DFT results

the gas-phase dissociative electron attachment e⁻ + CFI3 → CI3⁻ + F by CCSD(T)//ωB97X-D3(BJ) (remark: not checked against measurements) => thermochemical threshold energy at 0 K 1.69 eV
the gas-phase dissociative electron attachment e⁻ + α-terpinene → C7H9 (SMILES CC1=CC=[C]CC1) + iPr⁻, parent molecule: 1-isopropyl-4-methyl-1,3-cyclohexadiene by PBE0-D3(BJ)//ωB97X-D3(BJ) (remark: not checked against measurements) => thermochemical threshold energy at 0 K 4.49 eV